a single W adatom on Cu(100) with Co in a quarter of its top layer was studied in r²SCAN+rVV10 (remark: this method missed its lab check on metal adatoms; the adatom is metastable, as it's lower once it enters or rearranges the surface; functionals disagree on its spin; the added element's arrangement is assumed), where its adsorption energy relative to the free atom (negative = bound) equals -4.026 eV.
an extra He atom in amorphous Ti35Si22N43 (in one cell, at the most stable site, with nearby atoms N 2.62, N 2.73, Si 2.91, Ti 3.01, Ti 3.07, Ti 3.52, Ti 3.65 Å away) was studied in DFT (r2SCAN) (remark: a lowest site has an imaginary mode, so a lower one may exist; a learned potential made the glass), where its lowest (imaginary) vibrational frequency of He in the frozen host, of three modes equals 85 cm-1, its He vibrational frequency (host atoms fixed, middle of three modes) equals 90 cm-1 and its ω_max of the three He vibrational modes in the frozen-host approximation equals 299 cm-1.
A surface Al atom (bonded to 5 O, and to Cl of the adsorbate; 1.7 Å below the adsorbate-free surface's top heavy atom; one of 2 alike) beside intact adsorbed HfCl4 on hydroxyl-covered α-Al2O3(1-102) bearing 4.1 bridging and 4.1 terminal OH per nm² (coverage = 0.82/nm2) was studied in PBEsol ΔSCF on r²SCAN+rVV10 geometries (remark: its lab check passed, but had no case like this; its calibration, in a metal, may not carry over; a bond of the surface opens), where its Al 2p3/2 binding energy (referenced to the vacuum level of the adsorbate-free surface, calibrated to one measured line) equals 78.73 eV.
Within hybrid DFT (HSE06), Pt(La) in rhombohedral perovskite AlLaO3 (remark: a further charge may be stable) is found to have a maximum stable charge state, q_max of 3 e and a q_min (lowest stable charge state) of -3 e.
Within LAK on r²SCAN geometries, an H atom (of a hydroxyl; nearest O at 1.003 and 1.59 Å; its O has In at 2.14 Å (which has 5 O), In at 2.18 Å (6 O), In at 2.59 Å (6 O)) at interstitial H (charge -1; as a hydroxyl; nearest metals In at 2.6 Å, In at 2.6 Å, In at 2.6 Å, Ga at 2.7 Å and Zn at 2.9 Å) in amorphous oxide with a metal composition of In:Ga:Zn = 5:1:6 (remark: such values missed their lab check, which had only other elements; a learned potential made the glass; it may ionize in a larger cell; metals trap two of the electrons, and in HSE06 such forms are almost never as stable as charge +1; includes a lasting rearrangement of the glass) is found to have a ²H quadrupolar coupling constant (C_Q) of 0.179 MHz and a η (EFG) of 0.06.
a dangling bond on Si back-bonded to one Ge, one O and one Si near the interface between SiO2 and Si0.5Ge0.5(001) strained to the Si lattice (0.7 Å into the Si0.5Ge0.5 from interface 2, total charge 0, reaction: Si• + HF → Si-F + H) was studied in hybrid DFT (HSE06) (remark: one path at one site in one model; an end point may not be fully relaxed; not checked against measurements), where its ΔE(∞), reactants and products each at infinite separation equals 0.35 eV.
Within DD-RSH-CAM, Mn(Ta) in LiNbO3-type TaLiO3 (remark: this charge state isn't settled) is found to have a nearest-neighbour distance dNN of Mn (neighbour: O), charge -4 of 2.07 Å and a displacement of Mn from the lattice site in charge state -4 of 0.00 Å.
Within r²SCAN with a full core hole, an O atom (neighbours In at 2.15 Å (which has 6 O), In at 2.16 Å (5 O), In at 2.22 Å (6 O), Zn at 2.39 Å (5 O)) in In-Zn-O in the amorphous phase (In:Zn at. ratio 2:1) (sample 5, generated by quenching, no defect introduced, smeared by 1 eV, energy axis anchored to the peak position measured for ZnO) (remark: such values missed their lab check; a learned potential made the glass) is found to have a X-ray absorption onset E_onset at the O K edge (0.25 Mb criterion) of 531.10 eV, an O K-edge XAS centroid (528–548 eV) of 538.09 eV, an energy position of peak 1 of 3 in the O K-edge X-ray absorption near-edge structure of 533.0 eV, an E_peak (O K-edge XAS, 2nd of 3 peaks) of 537.9 eV and an E_peak (O K-edge absorption, peak 3 of 3) of 544.1 eV.
The reaction Hf(CH3COO)* + F* + CH3COOH(g) → Hf(CH3COO)2* + HF(g) at a top Hf atom (originally bonded to 6 F; already out on the surface, 6.3 Å from its lattice site) on fluorinated m-HfO2(-111) with 18.3 F/nm² (1.31 nm² supercell with the surface rebuilt) was studied in ωB97M-V//r²SCAN+rVV10 (remark: not checked against measurements; the surface has many rebuilt forms, and lower ones may exist; the surface is metastable, as it has a lower form), where its ΔE_uptake of the ligand equals -0.61 eV.
ZrCl4* + SiI3* → ZrCl3* + SiClI3* over Si-terminated ZrSi2(021), with the axes ordered c < a < b was studied in harmonic transition-state theory on optB88-vdW//rev-vdW-DF2 (remark: the same calculation in rev-vdW-DF2 missed its lab check on barriers; close to its periodic image, so may depend on the cell's size; only an estimate, as no saddle converged; further bonds break past the saddle), where its log10 of the forward reaction rate per site in s⁻¹ at unit coverages and 200 °C equals 2.4, its log10 of the forward reaction rate per site in s⁻¹ at unit coverages and 300 °C equals 4.2, its log10 of the forward reaction rate per site in s⁻¹ at unit coverages and 400 °C equals 5.6 and its log10 of the reverse rate coefficient in s⁻¹ per surface site at 300 °C, for unit coverages of the reacting species equals 11.1.
the reaction Ni(acac)2* → Ni(CH3C(O)CC(CH3)O)(acac)* + H* on Al/Ni-terminated NiAl(110) precovered with 11.0 H per nm² (1.64 nm² cell, acac: acetylacetonate) was studied in RPBE//rev-vdW-DF2 (remark: the reactant is unbound in this method, so this means little), where its activation energy from the adsorbed reactant equals 2.92 eV.
a bilayer of GaSe-type Ga2SeTe (Se-Ga-Ga-Te from the bottom) on SnSe2 sliding from AbC AccA to AbC BaaB stacking (sites lettered from the bottom, anions in capitals, strained to a common lattice) was studied in optB86b-vdW (remark: not checked against measurements; rough, as the gap is nearly or fully closed; sensitive to the choice of valence shells), where its interlayer binding energy (in AbC AccA stacking) equals 19.29 meV/Å², its sliding barrier out of AbC AccA stacking equals 18.19 meV per unit cell, its sliding energy barrier per unit area out of AbC AccA stacking equals 1.393 meV/Å², its sliding barrier height leaving AbC BaaB stacking equals 18.14 meV per unit cell and its peak shear stress between the layers when sliding away from AbC AccA stacking equals 296 MPa.
Within r²SCAN+rVV10, a Ge dangling bond (backed by three Ge) near the interface of GeO2 on Ge(001) (1.5 Å into the Ge from interface 2, total charge 0, reaction: Ge• + NH3 → Ge-NH2 + H) (remark: one path at one site in one model; the bonds that change differ from those named; the released atom ends up bonded, not free; not checked against measurements) is found to have a forward energy barrier of 1.36 eV.
Within ωB97M-V/SMD//B3LYP-D4, the aqueous cleavage of the Si-O bond of SiF3-OAl(OH)3⁻ (a cluster model of a silicate of Al) by HF with H3O⁺ (reactants plus 3 explicit H2O, preformed etchant complex conc. 1 M, associative mechanism) (remark: this method missed its lab check; includes the metal's uptake of water; the metal may hold too few waters; forms with a further bridge, which can be much lower, were left out) is found to have a relative electronic energy of intermediate 3 (adduct, separated reactants as zero) of -147.1 kJ mol⁻¹, an Eel(TS4, H transfer) − Eel(separated reactants) of -145.8 kJ mol⁻¹, an electronic energy of INT4 (adduct) relative to the separated reactants of -167.5 kJ mol⁻¹, an electronic energy of the 5th TS (Si-O bond breaks) minus the sum of the electronic energies of the isolated reactants of -120.9 kJ mol⁻¹ and an Eel(product complex) − Eel(separated reactants) of -115.1 kJ mol⁻¹.
Within rev-vdW-DF2, Cu(CH3N(CH3)CH2C(CH3)O)(dmap) adsorbed on Al/Cu-terminated θ-CuAl2(101) (dmap: 1-dimethylamino-2-propoxide) (remark: a bond is so stretched that an adsorbate may be little more than its pieces) is found to have a C–O bond distance in the adsorbate of 1.45 Å, a Cu–N bond distance in the adsorbate of 2.17 Å and a maximum C-N bond length within the adsorbate of 1.50 Å.
La(Hf)-C(O) in baddeleyite-type HfO2 (at the O site with 4 Hf neighbors (average distance 2.20 Å), spin moment 0 μB in the -1 charge state and 1 μB in the -2 charge state, with the -1 charge state in a metastable structure) was studied in HSE06 + one-dimensional multiphonon theory (remark: a lower electronic state was found; the host also self-traps holes; other routes probably dominate; depends on where the coupling is taken; such values missed their lab check badly, and real capture can be far faster), where its direct MPE hole capture cross section at 300 K (initial charge -2) equals 4.8e-23 cm², its direct MPE hole capture cross section at 150 K (initial charge -2) equals 5.5e-24 cm², its direct MPE hole capture cross section at 450 K (initial charge -2) equals 6.1e-22 cm², its nonradiative hole capture coefficient at 300 K, direct multiphonon emission, for a centre initially in charge state -2 equals 3.2e-16 cm³/s and its Ea of the hole-capture cross-section σp(T) around 300 K (initial charge state q = -2) equals 0.13 eV.
Within HSE06 on r²SCAN geometries, an O atom (bonded to 1 In, 2 Ga and 1 Zn; 2.78 Å from the defect) at interstitial H (charge -1; as H on metal; nearest metals Ga at 1.7 Å, Ga at 1.9 Å, Ga at 2.8 Å, Ga at 2.9 Å and In at 3.3 Å) in amorphous oxide with a metal composition of In:Ga:Zn = 3:2:1 (remark: such values missed their lab check; a learned potential made the glass; usually not the lowest form at this charge) is found to have a ¹⁷O NMR quadrupolar coupling parameter C_Q of 2.88 MHz.
P on Si's site near the interface of SiO2 on the polar faces of 4H-SiC (2.3 Å into the amorphous SiO2 from interface 2, the C face, (000-1), of 4H-SiC against SiO2, at a site bonded to 1 C + 3 O) was studied in hybrid DFT (HSE06) (remark: one site in one model; one charge is only metastable; its depth differs with its charge; this method missed its lab check), where its (+1/-1) charge transition level above the VBM of amorphous SiO2 equals 5.46 eV and its separation between the amorphous SiO2 conduction-band edge and the +1/-1 trap level, EC − Et equals 2.01 eV.
Within rev-vdW-DF2, the reaction Rh(EtCp)(cod)* → Rh(cyclo[CH2CH2CHCHCH2CHCHCH])(EtCp)* + H* on Rh(211) precovered with 1.1 (EtCp) per nm² (1.78 nm² cell, cod: 1,5-cyclooctadiene) (remark: this method missed its lab check on clean surfaces' barriers) is found to have an energy of the activated complex relative to the reactant in the gas phase of -1.84 eV and a ΔΔE_TS (covered − clean, each vs. gas phase) of 0.91 eV.
Within PBEsol on r²SCAN geometries, dissolved Mn in IrSi (Pnma) (rich limits set by the pure elements or spontaneous vacancies, ignoring other compounds) (remark: the same calculation in r2SCAN missed its lab check) is found to have an equilibrium activation energy Q for diffusion via Ir vacancies in the Ir-rich limit, measured from its lowest-energy site of 4.59 eV and a Si-rich equilibrium activation enthalpy of diffusion via V_Ir, with its most stable site as the zero of energy of 3.13 eV.
Ni(Al) in w-AlN (charge state -1, 2 unpaired electrons, free-carrier scattering neglected, directionally averaged) was studied in PBEsol (partly with r²SCAN force constants) + T-matrix and Boltzmann transport (remark: the same calculation in r2SCAN missed its lab check on dopants that give free carriers; the defect's scattering is probably a little low; leaves out scattering by the defect's spin or reorientation; from a small supercell, whose images affect the defect strongly; sensitive to a small gap between the defect's levels), where its lattice thermal conductivity κL (300 K, 1e17 defects/cm³) equals 311 W m-1 K-1, its κph (T = 300 K, n_def = 1 × 10¹⁸ cm⁻³) equals 300 W m-1 K-1, its κL at 300 K with 1 × 10¹⁹ defects/cm³ equals 242 W m-1 K-1, its lattice thermal conductivity κL (300 K, 1e20 defects/cm³) equals 121 W m-1 K-1 and its lattice thermal conductivity (LTC) with 1 × 10^21 defects/cm^3 at T = 300 K equals 38.4 W m-1 K-1.
Within DFT (r2SCAN), an O vacancy with added NH near the interface of SiO2 on Si(001) (model 2) (Si side of interface 1, d = 0.8 Å) (remark: one site in one model; shallow levels aren't counted) is found to have a stable charge state throughout the Si band gap of 0.00 e.
Within binary-encounter-Bethe (BEB) theory on G0W0 levels//ωB97X-D3(BJ), gaseous TeCl(NEtMe) (name: chloro(ethylmethylamido)tellurium) (remark: not checked against measurements) is found to have a σ_ion (total, electron impact, 70 eV) of 20.3 Å², a σ_ion (total, electron impact, 100 eV) of 19.3 Å², a σ_ion (total, electron impact, 200 eV) of 14.8 Å², a σ_ion (total, electron impact, 500 eV) of 8.43 Å² and a σ_ion (total, electron impact, 1000 eV) of 5.05 Å².
a single Pt adatom on monolayer WS2 under 3% of biaxial tension was studied in transition-state theory on r²SCAN+rVV10 (remark: this method missed its lab check on barriers), where its per-path rate constant for hopping in the lowest-barrier direction at 25 °C equals 4.5 s⁻¹, its per-path rate constant for hopping in the lowest-barrier direction at 100 °C equals 1200 s⁻¹, its per-path rate constant for hopping in the lowest-barrier direction at 250 °C equals 700000 s⁻¹ and its per-path rate constant for hopping in the lowest-barrier direction at 400 °C equals 2.4e+07 s⁻¹.
A recoiling As atom in ordered In0.5Ga0.5As (CuAu-type ordered zinc blende, 2 Ga + 2 In nearest neighbours, 144-atom supercell, 0 K, PKA along [-1 0.25 0.08], 41° from the nearest bond, impact parameter 1.6 Å to the Ga atom 1.9 Å ahead along the path, single trajectory at E_PKA = 17.2 eV) was studied in r²SCAN molecular dynamics, where its E_kin of the PKA at 60.73 fs equals 5.25 eV, its E_kin of the PKA at 88.75 fs equals 2.07 eV, its E_kin of the PKA at 135.74 fs equals 0.24 eV, its E_kin of the PKA at 203.97 fs equals 0.37 eV, its E_kin of the PKA at 305.68 fs equals 0.28 eV and its E_kin of the PKA at 452.74 fs equals 0.23 eV.
An O atom (bonded to 1 Si at 1.62 Å and 1 Hf at 2.11 Å with an angle of 100°; 4.8 Å from the defect's centre; 0.8 Å into the amorphous SiO2 from the interface) at an O vacancy with 2 La in place of Hf and Zr beside it (charge -2; 0.8 Å into the orthorhombic Hf0.5Zr0.5O2 from the interface) in a stack of o-Hf0.5Zr0.5O2(100) on a-SiO2 was studied in r²SCAN ΔSCF on HSE06 geometries (remark: atoms' shifts narrowly missed their lab check; one small model of the interface; the alloy is an ordered stand-in), where its ΔEB(O 1s) relative to the same atom in the defect-free system equals -0.01 eV.
the reaction 2/3 Rh(s) + Rh(hfac)(CO)2(g) → 5/3 RhF3(s) + 5 C(s) + 2 CO2(g) + HF(g) (hfac: hexafluoroacetylacetonate) was studied in r²SCAN+rVV10//rev-vdW-DF2 (remark: this method missed its lab check, putting depositions too far uphill), where its electronic energy of reaction equals -3.15 eV, its ΔG_rxn (200 °C, each gas at 1 bar) equals -4.04 eV, its ΔG_rxn (300 °C, each gas at 1 bar) equals -4.20 eV and its ΔG_rxn (400 °C, each gas at 1 bar) equals -4.36 eV.
Within rev-vdW-DF2, the barrier-top configuration for O diffusion into stepped Ir(211) (adsorbed O at 15.1 nm⁻² (11/cell), least-bound atom only, rest left on the surface, connecting its best site in the top 2.15 Å with its best site 2.15–4.3 Å into the slab) is found to have a wavenumber ν̃ of the lower of two localised O modes across the path in a static lattice of 301 cm-1 and a vibrational wavenumber of O in the frozen host (upper of two modes normal to the path) of 498 cm-1.
Within r²SCAN-D4//ωB97X-D3(BJ), the reaction Cr(CO)5(PH3)(g) + e⁻ → Cr(CO)5(g) + PH3⁺(g) + 2e⁻ (remark: not checked against measurements) is found to have a thermochemical reaction threshold ΔE(0 K) of 11.22 eV.
The band of the C-C stretch of CH3 bonded to C (2 modes per cell) at the reacting site before the step ZnEt* → Zn* + Et* (earlier: ZnEt2 dissociates at its bond to Et) on bare Ru(0001) (1.0 nm² cell) was studied in rev-vdW-DF2, where its mean internuclear distance r of the bonds taking part in the stretch equals 1.535 Å.
Within PBE0-D3(BJ)/SMD//B3LYP-D4 with 12 explicit outer waters, the aqueous equilibrium [Ce(SO4)(H2O)7]²⁺ + H2O ⇌ [Ce(SO4)(OH)(H2O)7]⁺ + H⁺ (ligand, in any protonation state: sulfate) (remark: the same calculation in ωB97M-V/SMD missed its lab check; the method's mean absolute error on like measurements is 2.2 log units) is found to have an acidity constant pK_a at 25 °C of 0.3.
Within hybrid DFT (HSE06), a vacant O site near the interface of the HfO2/SiO2 stack on the (110) face of Si (a-SiO2 on the top Si(110) face, 1.2 Å into the SiO2 from interface 1, site coordination 2 Si) (remark: one site in one model; this method missed its lab check) is found to have a Fermi contact coupling of 29Si at the atom carrying the most spin, charge state +1 of -247.1 MHz.